{"formula": "YMnO4", "sg": "I41/amd", "xc": "r2SCAN+U", "shortest Mn–O bond length [Å]": 1.69, "shortest Y–O bond length [Å]": 2.31}
{"formula": "Ca2Ag3AuAl4", "sg": "P-4m2", "xc": "DFT (r2SCAN)", "reflectivity (450 nm) [%]": 64, "reflectivity (550 nm) [%]": 70, "reflectivity (633 nm) [%]": 70, "reflectivity (650 nm) [%]": 69}
{"formula": "Fr2RbLuF6", "sg": "Fm-3m", "xc": "r2SCAN shifted to the HSE06 gap", "photon energy hν at the 10 per micron onset of direct absorption [eV]": 10.01, "direct absorption coefficient at 589 nm [per μm]": 0.00, "ideal PCE at 0.5 μm absorber thickness (direct transitions only) [%]": 0.0}
{"formula": "Sr2AlRuO6", "sg": "R-3m", "xc": "DFT (r2SCAN)", "V_zz(Ru) [×10²¹ V/m²]": 0.121, "electric field gradient asymmetry η at the ruthenium nucleus": 0.00, "magnitude of C_Q(Ru) [MHz]": 1.35, "highest zero-field quadrupole resonance frequency of the Ru nuclei [MHz]": 0.404}
{"formula": "AgCu2TeO6", "sg": "C2/c", "xc": "r2SCAN+U", "Te 5p electron count per atom (filled states)": 1.3, "Te 5p-band center vs. VBM (occupied states) [eV]": -6.04, "O 2p electron count per atom (filled states)": 5.1, "O 2p-band center vs. VBM (occupied states) [eV]": -3.40}
{"formula": "Ni2ZnP2", "sg": "C2/m", "xc": "hybrid DFT (HSE06)", "computed energy gap [eV]": 0.00}
{"formula": "CaCuSb", "sg": "P6_3/mmc", "xc": "HSE06 + spin-orbit coupling", "CBM effective mass [m_0]": 0.45}
{"formula": "Ba3PdGa2", "sg": "C2/c", "xc": "DFT (r2SCAN)", "intraband plasma frequency [eV]": 1.86, "Fermi velocity v_F (rms) [×10⁵ m/s]": 3.12, "ρλ [×10⁻¹⁶ Ω m²]": 47.4, "minimum plasma frequency [eV]": 1.29, "largest principal plasma frequency [eV]": 2.64, "ρ_0λ along the best axis [×10⁻¹⁶ Ω m²]": 25.3}
{"formula": "BaNi3Au2", "sg": "P6/mmm", "xc": "DFT (r2SCAN)", "magnetic polarization J [T]": 0.14, "electron spin polarisation at ε_F [%]": -58}
{"formula": "SbPS4", "sg": "C222_1", "xc": "r2SCAN+rVV10", "formation enthalpy [eV/atom]": -0.23}
{"formula": "TiCo2Cu", "sg": "Fm-3m", "xc": "DFT (r2SCAN)", "density of states at the Fermi energy [per eV per atom]": 0.57}
{"formula": "Mn3Ir", "sg": "P6_3/mmc", "xc": "DFT (r2SCAN)", "average volume per atom [A^3/atom]": 14.1}
{"formula": "Ag14ZnSn", "sg": "Amm2", "xc": "DFT (r2SCAN)", "density of states at the Fermi energy [per eV per atom]": 0.29}
{"formula": "Sr2PtAg2", "sg": "Cmcm", "xc": "DFT (r2SCAN)", "imaginary dielectric function ε_2 (interband only) at 0.5 eV": 36, "imaginary dielectric function ε_2 (interband only) at 0.75 eV": 27, "imaginary dielectric function ε_2 (interband only) at 1 eV": 16, "imaginary dielectric function ε_2 (interband only) at 1.25 eV": 14, "imaginary dielectric function ε_2 (interband only) at 1.5 eV": 13, "imaginary dielectric function ε_2 (interband only) at 2 eV": 8.7}
{"formula": "CrPaGe2O8", "sg": "I-4m2", "xc": "r2SCAN+U", "net spin moment [μB per atom]": 0.00}
{"formula": "SrAu2As4", "sg": "Fddd", "xc": "r2SCAN+rVV10", "L* (CIELAB colour)": 73, "a* value": -1, "CIE 1976 b* coordinate": -2, "C*": 3}
{"formula": "C12H12CoN2O6V2", "sg": "P-1", "xc": "hybrid DFT (HSE06)", "computed energy gap [eV]": 3.16}
{"formula": "AlPS4", "sg": "P222", "xc": "r2SCAN+rVV10 shifted to the HSE06 gap", "refractive index n_a at 589 nm": 2.14, "n (E ∥ b, λ = 589 nm)": 2.15, "RI at 589 nm (along c)": 2.06}
{"formula": "Y6InP2Se3", "sg": "C2/m", "xc": "DFT (r2SCAN)", "reflectance dip wavelength [nm]": 500, "R at the reflectance dip [%]": 26}
{"formula": "Mg5ZnIn8", "sg": "I-4", "xc": "DFT (r2SCAN)", "mean Bader effective charge Q_B of Mg [e]": 1.40, "mean Bader effective charge Q_B of Zn [e]": -0.08, "mean Bader effective charge Q_B of In [e]": -0.87}
{"formula": "Au6ZnGe", "sg": "I4/mmm", "xc": "DFT (r2SCAN)", "imaginary dielectric function ε_2 (interband only) at 0.5 eV": 87, "imaginary dielectric function ε_2 (interband only) at 0.75 eV": 71, "imaginary dielectric function ε_2 (interband only) at 1 eV": 49, "imaginary dielectric function ε_2 (interband only) at 1.25 eV": 41, "imaginary dielectric function ε_2 (interband only) at 1.5 eV": 28, "imaginary dielectric function ε_2 (interband only) at 2 eV": 13}
{"formula": "MgMnSnO4", "sg": "Imma", "xc": "r2SCAN+U", "second-order elastic constant C11 [GPa]": 203, "second-order elastic constant C12 [GPa]": 78.1, "second-order elastic constant C13 [GPa]": 111, "second-order elastic constant C22 [GPa]": 281, "second-order elastic constant C23 [GPa]": 116, "second-order elastic constant C33 [GPa]": 205}
{"formula": "C8H12O2", "sg": "P-1", "xc": "r2SCAN+rVV10", "hole effective mass along a direction 32° from [11−1] [m_0]": 5.4, "hole effective mass along a direction 10° from [1−11] [m_0]": 12}
{"formula": "Ti2Rh5As", "sg": "Pbam", "xc": "hybrid DFT (HSE06)", "computed energy gap [eV]": 0.00}
{"formula": "LiSmGe", "sg": "P-62m", "xc": "DFT (r2SCAN)", "remark": "4f levels left out", "computed energy gap [eV]": 0.00}
{"formula": "Rb6CuSi2O8", "sg": "P-1", "xc": "DFT (r2SCAN)", "E_above_hull [meV atom⁻¹]": 0.0, "cohesion energy [eV/atom]": 4.53, "ρ [g/cm³]": 3.91}
{"formula": "La2HgGe2", "sg": "P4/mbm", "xc": "DFT (r2SCAN)", "reflectivity (450 nm) [%]": 48, "reflectivity (550 nm) [%]": 52, "reflectivity (633 nm) [%]": 56, "reflectivity (650 nm) [%]": 57}
{"formula": "VCoNiPt", "sg": "Pmmm", "xc": "DFT (r2SCAN)", "ρλ figure of merit along the worst transport axis [×10⁻¹⁶ Ω m²]": 12.3, "transport spin polarization [%]": 55}
{"formula": "NaZn4AsP2", "sg": "R-3m", "xc": "DFT (r2SCAN)", "DOS effective mass m_d* of the conduction band [m_0]": 1.4, "CB effective density of states at 300 K [cm^-3]": 4.2e+19, "E_CB2 − E_CB1 [eV]": 0.82, "effective mass (holes) [m_0]": 0.54, "density of states effective mass of holes [m_0]": 1.2, "effective density of states for holes at T = 300 K [cm^-3]": 3.3e+19}
{"formula": "CaCu9In2", "sg": "R-3m", "xc": "DFT (r2SCAN)", "orbital-resolved DOS at E_F for Ca 3d (eV⁻¹ per Ca atom)": 0.33, "orbital-resolved DOS at E_F for Cu 3d (eV⁻¹ per Cu atom)": 0.087, "orbital-resolved DOS at E_F for In 5s (eV⁻¹ per In atom)": 0.077, "orbital-resolved DOS at E_F for In 5p (eV⁻¹ per In atom)": 0.54}
{"formula": "YNi3Cu2", "sg": "P6/mmm", "xc": "DFT (r2SCAN)", "imaginary dielectric function ε_2 (interband only) at 0.5 eV": 61, "imaginary dielectric function ε_2 (interband only) at 0.75 eV": 75, "imaginary dielectric function ε_2 (interband only) at 1 eV": 49, "imaginary dielectric function ε_2 (interband only) at 1.25 eV": 37, "imaginary dielectric function ε_2 (interband only) at 1.5 eV": 31, "imaginary dielectric function ε_2 (interband only) at 2 eV": 18}
{"formula": "Sc5Mg5Ag2", "sg": "C2/m", "xc": "DFT (r2SCAN)", "intraband plasma frequency [eV]": 2.94, "Fermi velocity v_F (rms) [×10⁵ m/s]": 2.95, "ρλ [×10⁻¹⁶ Ω m²]": 19.0, "minimum plasma frequency [eV]": 2.83, "largest principal plasma frequency [eV]": 3.12, "ρ_0λ along the best axis [×10⁻¹⁶ Ω m²]": 17.8}